First-principles data

HSE06 predicts that Ag1 Na1 Po1 (P4/nmm) has a computed minimum vertical gap between the valence and conduction bands of 0.27 eV and a computed band-gap energy (incl. SOC) of 0.00 eV.

r2SCAN gives CsTl(SO4)2 (R-3) a 5p orbital population per Cs atom (occupied states) of 6.0, a barycentre of the filled part of the Cs 5p band referenced to the valence band edge Ev of -5.15 eV, a 6s orbital population per Tl atom (occupied states) of 0.7, a barycentre of the filled part of the Tl 6s band referenced to the valence band edge Ev of -6.42 eV, a 6p orbital population per Tl atom (occupied states) of 0.7 and a barycentre of the filled part of the Tl 6p band referenced to the valence band edge Ev of -5.39 eV.